Simulation summary

According to rev-vdW-DF2, atomic H adsorbed on Si-terminated Mo5Si3(110) has a shortest bond from adsorbate H to surface Mo of 1.88 Å.